In2Al3As2Sb3 (space group Imm2)
functional: DFT-HSE06
electron band mass: 0.09 m_e

SrIrRhSe6 (space group P312)
functional: MACE-MPA-0 (machine-learned potential)
shear modulus (VRH average): 18.48 GPa
aggregate Young's modulus Y (VRH): 49.96 GPa
elastic stiffness c11: 105.9 GPa
elastic stiffness c12: 72.10 GPa
elastic stiffness c13: 38.34 GPa
elastic stiffness c33: 53.32 GPa

W$_2$MoGeC$_4$ (space group P3m1), +1% biaxial strain in the (11-20) plane, other dimensions held
functional: r²SCAN+rVV10
DOS within ~0.2 eV of E$_F$: 0.481 states/eV per atom
strain energy: 4.195 meV/atom
average in-plane stress (σ$_{xx}$ + σ$_{yy}$)/2 (tensile > 0): 5.234 GPa

Zr$_2$TaN$_3$ (space group Immm)
functional: DFT-r2SCAN
remark: without LO-TO splitting
highest-frequency Γ mode without LO–TO splitting: 540 cm⁻¹

SrZrPt$_2$Zn$_2$ (space group P$\bar{3}$m1)
functional: DFT-HSE06
remark: without LO-TO splitting
highest-frequency Γ mode without LO–TO splitting: 205 cm⁻¹

Mg$_2$Cd$_3$S$_5$ (space group R3m), +1.5% biaxial strain in the (0001) plane, other dimensions held
functional: DFT-r2SCAN
strain energy: 4.603 meV/atom
average in-plane stress (σ$_{xx}$ + σ$_{yy}$)/2 (tensile > 0): 1.961 GPa

SrCaSnO$_4$ (space group Pmc2$_1$)
functional: DFT-HSE06
shear modulus (VRH average): 61.96 GPa
aggregate Young's modulus Y (VRH): 159.1 GPa
largest normal-mode wavenumber at the simulation cell's Brillouin-zone center: 621.4 cm⁻¹
mixing energy relative to Ca$_2$SnO$_4$ and Sr$_2$SnO$_4$ in the Pbam structure: 8.756 meV/atom
VRH Poisson's ratio: 0.283
polycrystalline longitudinal sound velocity: 6.218 km s⁻¹

BiInF$_4$ (space group C2/c)
functional: DFT-r2SCAN
ΔH$_f$: -2.28 eV/atom

SrAuGe$_3$ (space group I4mm), on the lattice of SrAuSn3
functional: DFT-PBEsol
DOS within ~0.2 eV of E$_F$: 0.419 states/eV per atom
intraband plasma frequency ω$_p$ (isotropic average): 4.749 eV
ab-plane unscreened plasma frequency: 5.651 eV
⟨ρλ⟩ (orientational average): 17.15 10⁻¹⁶ Ω m²
ρλ figure of merit for basal-plane transport: 12.34 10⁻¹⁶ Ω m²
(ρλ)_c: 78.16 10⁻¹⁶ Ω m²

HfRu3N4 (space group Pm-3m)
functional: DFT (LDA)
magnetic moment: 0.16 Bohr magnetons per atom

BeZnSeTe (space group Pmm2), +3.6% uniaxial strain along [001]
functional: DFT-PBEsol
remark: without LO-TO splitting
highest-frequency Γ mode without LO–TO splitting: 487 cm⁻¹

W2Ti2S7Se (space group P3m1)
functional: rVV10
ΔH$_f$: -1.03 eV/atom

LiLu$_2$RuO$_6$ (space group P2$_1$/c)
functional: DFT-HSE06
ρ: 8.399 g/cm³
mean nearest-neighbour distance: 1.999 Å
a-axis length: 5.194 Å
b-axis length: 5.571 Å
c lattice constant: 9.075 Å
conventional unit cell angle β: 123.5 degrees

V$_2$Ru$_3$Ir$_3$ (space group P$\bar{6}$m2)
functional: DFT-HSE06
DOS within ~0.2 eV of E$_F$: 0.795 states/eV per atom

Sc$_2$AlIn (space group Fm$\bar{3}$m)
functional: RPA@r²SCAN
ΔH$_f$: -0.42 eV/atom

SrNi2As2 (space group I4/mmm), +1.5% biaxial strain in the (100) plane
functional: OFR2
atomic volume: 18.0 Å³ per atom

CdHg$_3$STe$_3$ (space group Amm2), +1.6% biaxial strain in the (001) plane
functional: DFT-r2SCAN
theoretical band-gap energy: 0.00 eV

Be$_2$Ti (space group P6/mmm)
functional: PET-MAD-S 1.6 (machine-learned potential)
ΔH$_f$: -0.17 eV/atom

RbKH$_2$I$_4$ (space group I222)
functional: HISS
remark: without LO-TO splitting
highest-frequency Γ mode without LO–TO splitting: 666 cm⁻¹

K3AgO2 (space group Ibam)
functional: DFT-PBEsol
lowest zone-center optical phonon frequency (negative if imaginary): 55.27 cm⁻¹
ε$_∞$ (isotropic average): 3.687
polarization-averaged long-wavelength refractive index: 1.920

ZrZn3 (space group P63/mmc)
functional: BLYP
theoretical band-gap energy: 0.00 eV

Ga$_2$AlB$_2$N$_5$ (space group Imm2), at 4 GPa
functional: rVV10
theoretical band-gap energy: 3.00 eV

BaCd$_2$Sb$_2$ (space group Fmmm)
functional: SCAN
theoretical band-gap energy: 0.00 eV

Cu$_2$HfS$_3$ (space group P2$_1$/m)
functional: optPBE-vdW
remark: doubtful: it includes the strain energy of another functional's geometry
ΔH$_f$: -0.97 eV/atom